Computed values

r2SCAN+rVV10//rev-vdW-DF2 gives the dissociation of adsorbed AlH2I into adsorbed AlH2 and I on the Al/Co-terminated CoAl(110) surface (remark: the same calculation in rev-vdW-DF2 missed its lab check; the saddle is mainly another motion than the bond's breaking; the slab's lower magnetic state isn't used) a forward activation barrier from the adsorbed reactant of 1.05 eV and an E_a,app (from the gas-phase reactant) of -3.08 eV. HSE06 on r2SCAN geometries predicts that a Zn atom (bonded to 4 O; to 3 O without the defect; 2.93 Å from the defect) at an O vacancy (charge +2; the missing O was bonded to 2 In, 1 Ga and 1 Zn; nearest metals In at 2.2 Å, Ga at 2.3 Å, In at 2.3 Å, Zn at 2.9 Å and Zn at 3.4 Å) in amorphous mixed oxide of indium, gallium and zinc in the atomic proportions 2:1:3 (remark: such values missed their lab check; a learned potential made the glass; includes a lasting rearrangement of the glass) has a ⁶⁷Zn NMR quadrupolar coupling parameter C_Q of -29.7 MHz. ωB97M-V//r2SCAN+rVV10 predicts that the reaction [C2H3O2]* + Ru(tmm)(CO)3 → [C2H3O2]Ru(tmm)(CO)2* + CO (Ru(tmm)(CO)3 = tricarbonyl(trimethylenemethane)ruthenium) at a full inhibitor layer of acetic acid (bound by AcOH + OH* → C2H3O2* + H2O; 4.1 per nm²), less one molecule per cell, on a-TiO2 with an OH site density of 4.1 sites/nm² (1.46 nm² cell) (remark: not checked against measurements; one patch of a glass that a learned potential made) has a reaction energy with the products still adsorbed, referenced to the separated reactants of 0.47 eV. r2SCAN+rVV10 gives the reaction [C5H14NSi]* + Hf(OtBu)4 → OtBu* + [C5H14NSi]Hf(OtBu)3* (Hf(OtBu)4 = tetrakis(tert-butoxo)hafnium) at a full inhibitor layer of (dimethylamino)trimethylsilane (bound by SiMe3(NMe2) → SiC5H14N* + ½ H2; 2.0 per nm²) on bare W(110) slab (1.48 nm² cell) (remark: not checked against measurements; from a constrained structure, not a true saddle) an E_TS relative to the separated reactants of 2.28 eV and a reaction barrier from the adsorbed state of 3.06 eV. DFT-r2SCAN gives Rh on Hf's site in monoclinic HfO2 in P21/c (net spin 0 μB at charge -1 and 1 μB at charge -2) (remark: the host also self-traps holes; such energies were too low in their lab check) a vertical optical emission energy, defect to valence band, charge -2 before capture of 2.15 eV. harmonic transition-state theory on rev-vdW-DF2 predicts that the reaction CH3CH(CH3)NH2* → CH3CH(CH3)NH* + H* on Al/Ni-terminated NiAl(110) (remark: this method missed its lab check on barriers) has a base-10 logarithm of the forward reaction rate constant in s⁻¹ at 200 °C of 3.9, a base-10 logarithm of the forward reaction rate constant in s⁻¹ at 300 °C of 5.5, a base-10 logarithm of the forward reaction rate constant in s⁻¹ at 400 °C of 6.6, a log10 of the backward rate constant in site⁻¹ s⁻¹ at 300 °C and unit coverages of 5.7 and a log10 of the reaction probability per gas-surface collision at 300 °C of -2.0. DFT-r2SCAN predicts that a single Mo impurity atom in glassy SiO2 with 1 OH group to 6 Si (charge 0, mean over cells' lowest sites) (remark: this method missed its lab check; the glass is a bond-switching model) has a minimum interatomic distance to Mo of 1.68 Å. DFT-r2SCAN gives In-Ga-Zn-O in the amorphous phase, cation composition In:Ga:Zn = 1:3:6 (remark: a learned potential made the glass) an average In-O bond length of 2.172 Å, an average Ga-O bond length of 1.871 Å, an average Zn-O bond length of 2.006 Å, a mean In coordination number of 5.34, a mean Ga coordination number of 4.15 and a mean Zn coordination number of 4.13. LAK on r2SCAN geometries gives an In atom (neighbours O at 2.06, 2.12, 2.14 and 2.37 Å; nearest metal Zn at 2.80 Å; 1.93 Å from the defect) with the most spin in its sphere at an O vacancy holding one H (charge 0; as H on metal; the missing O was bonded to 2 Ga and 1 Zn; nearest metals In at 1.9 Å, Zn at 2.2 Å, Ga at 2.7 Å, In at 3.0 Å and Ga at 3.1 Å) in amorphous In-Ga-Zn oxide (In:Ga:Zn = 1:1:2) (remark: a learned potential made the glass; it may ionize in a larger cell; this form is never the stable one in HSE06) an atomic s spin population ρ_s in the PAW sphere of 0.135 electrons, a spin-up minus spin-down p occupancy of the atom's PAW sphere of 0.081 electrons and a l = 2 spin population in the atom's PAW augmentation sphere of 0.004 electrons. transition-state theory on HSE06-D3(BJ)//r2SCAN+rVV10 gives the reaction [C4H9S]* + Ru(tmm)(CO)3 → [C4H9S]Ru(tmm)(CO)2* + CO (Ru(tmm)(CO)3 = tricarbonyl(trimethylenemethane)ruthenium) at a full inhibitor layer of butanethiol (bound by BuSH + OH* → C4H9S* + H2O; 5.2 per nm²), less one molecule per cell, on a-InGaZnO4 with an OH site density of 6.9 sites/nm² (1.16 nm² cell, gas at 10 Pa) (remark: not checked against measurements; an unconfirmed saddle; one patch of a glass that a learned potential made; the slab has a lower form; with estimated vibrations) an Arrhenius activation energy of the surface reaction starting from the adsorbed state at 250 °C of 2.30 eV, a log10(k/s⁻¹) from the adsorbed state at 250 °C of -9.3, a log10(k_−1/s⁻¹) for the reverse step at 250 °C of 9.2 and a log10 of the reaction probability at 250 °C of -23.2. r2SCAN+rVV10//rev-vdW-DF2 gives the elementary step Al(CH3)Br2* + * → AlBr2* + CH3* on Mo(111) (remark: this method puts whole depositions too far uphill) a reaction energy with each species adsorbed separately of 0.08 eV. HSE06 on r2SCAN geometries gives an O atom (bonded to 1 In and 3 Zn at 1.94 to 2.26 Å) in amorphous indium-zinc oxide (1:5 In:Zn) (defect-free, quenched sample 2) (remark: such values missed their lab check; a learned potential made the glass; the sign means little, as η is near 1) a ¹⁷O quadrupole coupling constant (C_Q) of 2.61 MHz. r2SCAN+rVV10 gives a substrate-free ZrO2 film 8 cation layers thick, cut parallel to the (110) plane of the monoclinic P21/c crystal (with 3 HCl taken up on each face per 39 Å² cell) (remark: not checked against measurements) a surface stress σ_s parallel to the 5.29 Å side of the cell (+ tensile, − compressive) of -1.25 N/m, a τ_⊥ (surface stress normal to the 5.29 Å cell edge, tension positive) of -1.90 N/m and an absolute value of the shear surface stress τ_xy with x parallel to the 5.29 Å lattice vector of 0.74 N/m. r2SCAN+rVV10//rev-vdW-DF2 predicts that cyclo[CCCHCHCH] adsorbed on Al-terminated Al3Ti(110) (remark: the same calculation in rev-vdW-DF2 missed its lab check) has a formation energy relative to CH4(g) and H2(g) of 6.63 eV. DFT-r2SCAN gives the twin lamella three spacings thick on (111) in Au in Fm-3m (both faces together) (remark: rough) an expansion normal to the fault plane of 0.04 Å. CCSD(T)//ωB97X-D3(BJ) predicts that TiF⁻ formation through loss of neutral NH3 in DEA to gaseous TiF(NH3) (remark: not checked against measurements; a ground state's spin is unsure) has a thermodynamic threshold energy at 0 K of -0.14 eV. LC-ωPBE + transition-state theory with a kT/h prefactor gives a silicon dangling bond with three oxygen back bonds near the interface between SiO2 and Si(001) (model 4) (3.3 Å into the amorphous SiO2 from interface 1, total charge 0, reaction: Si• + H2 → Si-H + H) (remark: one path at one site in one model; the products have a lower arrangement; the same calculation in HSE06 missed its lab check) a base-10 logarithm of the reverse rate constant (s⁻¹) including zero-point energy at 125 °C of 9.2 and a base-10 logarithm of the reverse rate constant (s⁻¹) including zero-point energy at 400 °C of 10.9. ωB97M-V//ωB97X-D3(BJ) predicts that the formation of I⁺ and SiHBrI by cleavage of the rearranged molecular ion SiHBrI2⁺ in the gas phase (remark: not checked against measurements) has an E_diss at 0 K of 3.98 eV. r2SCAN+rVV10 predicts that the reaction [C6H14Si]H* + RuO4 → [C6H14Si]ORuO2(OH)* at a full inhibitor layer of butyl(dimethylamino)dimethylsilane (bound by SiMe2(nBu)(NMe2) + H* → SiC6H15* + C2H7N; 2.1 per nm²) on a-SiO2 with an OH site density of 4.1 sites/nm² (1.45 nm² cell) (remark: one patch of a glass that a learned potential made; the slab has a lower form) has a d(H–O) of the reacting pair at the TS of 1.14 Å, a d(C–O) of the reacting pair at the TS of 2.62 Å and a d(C–H) of the reacting pair at the TS of 1.44 Å. harmonic transition-state theory on r2SCAN+rVV10//rev-vdW-DF2 predicts that the reaction Ru(cyclo[C(C(CH3)2)CHCHC(CH3)CHCH])(chd)* → Ru(chd)* + cyclo[C(C(CH3)2)CHCHC(CH3)CHCH]* on Ru(10-11) (chd: 1,3-cyclohexadiene) (remark: the same calculation in rev-vdW-DF2 missed its lab check on barriers; close to its periodic image, so may depend on the cell's size) has a base-10 logarithm of the forward reaction rate constant in s⁻¹ at 200 °C of 3.4, a base-10 logarithm of the forward reaction rate constant in s⁻¹ at 300 °C of 5.2, a base-10 logarithm of the forward reaction rate constant in s⁻¹ at 400 °C of 6.5 and a log10 of the backward rate constant in site⁻¹ s⁻¹ at 300 °C and unit coverages of -2.3. ωB97M-V//ωB97X-D3(BJ) gives the gas-phase dissociation RuCl2Br⁺ → RuClBr + Cl⁺ (remark: not checked against measurements; a ground state's spin is unsure) an E_diss at 0 K of 5.78 eV. DFT-r2SCAN gives an O atom (bonded to 1 In, 1 Ga and 1 Zn; 3.42 Å from the defect) at interstitial H (charge +1; as a hydroxyl; nearest metals Zn at 2.3 Å, In at 2.4 Å, In at 2.5 Å, Zn at 2.6 Å and In at 3.0 Å) in amorphous mixed oxide of indium, gallium and zinc in the atomic proportions 5:1:6 (remark: not checked against measurements; a learned potential made the glass; without the cell's charged background, about 0.2 eV higher per unit of positive charge; with the core hole its sign may differ) an O 1s BE shift (initial state only) vs. mean O BE of the defect-free film of -0.04 eV and an initial-state oxygen 1s core-electron binding energy minus that of the same atom without the defect of 0.10 eV. scalar-relativistic Hartree-Fock predicts that an isolated I⁰–W⁰ atom pair (lowest electronic state found, head-on collision, by centre-of-mass energy) (remark: not checked against measurements) has a distance of closest approach at 300 eV of 1.015 Å, a distance of closest approach at 1000 eV of 0.754 Å and a distance of closest approach at 3000 eV of 0.554 Å. DFT-r2SCAN predicts that a Zn atom (bonded to 3 O; to 4 O without the defect; 2.56 Å from the defect) at an O vacancy (charge +2; the missing O was bonded to 3 In and 1 Zn; nearest metals In at 2.3 Å, In at 2.3 Å, Zn at 2.6 Å, In at 2.6 Å and In at 3.7 Å) in amorphous mixed oxide of indium, gallium and zinc in the atomic proportions 5:1:3 (remark: not checked against measurements; a learned potential made the glass; without the cell's charged background, about 0.2 eV higher per unit of positive charge; with the core hole its sign may differ) has a Zn 1s BE shift (initial state only) vs. mean Zn BE of the defect-free film of 1.04 eV and an initial-state zinc 1s core-electron binding energy minus that of the same atom without the defect of 0.45 eV.